DFT results

Ge/GaAs0.125P0.5625Sb0.3125 interface on a (110) GaAs substrate by HSE06 + SOC -> barrier height for holes going from Ge to GaAs0.125P0.5625Sb0.3125 0.391 eV, computed bandgap of Ge 0.711 eV, computed bandgap of GaAs0.125P0.5625Sb0.3125 1.433 eV
InSiTe3(0001) on top of InN(0001)A by r²SCAN+rVV10 -> ideal work of separation 1.40 J/m², shortest interfacial contact distance 1.69 Å
Mg0.5Cd0.5Se/GaSb interface on a (110) GaSb substrate by HSE06 + SOC -> barrier height for holes going from Mg0.5Cd0.5Se to GaSb -1.955 eV, computed bandgap of Mg0.5Cd0.5Se 2.240 eV, computed bandgap of GaSb 0.593 eV
P-6m2 WN(0001) on P21/m In6S7(001) by r²SCAN+rVV10 (remark: this method failed a lab check: work of separation) -> ideal work of separation 2.17 J/m²